Compound, Case, Method, Remark, Energy of the conduction valley at K relative to the valley between Γ and K (undoped host) [eV], Change on doping in the energy of the conduction valley at K relative to the valley between Γ and K [eV]
2H-stacked MoS2 (P63/mmc) in which arsenic substitutes for 1.56% of the sulfur atoms (impurity density 5.8×10²⁰ cm⁻³), "non-SOC calculation, bulk layered phase, ordered array of charge-neutral dopants, undoped lattice constants from r2SCAN+rVV10", TASK on r²SCAN+rVV10 geometries, not checked against measurements, -0.072, 0.018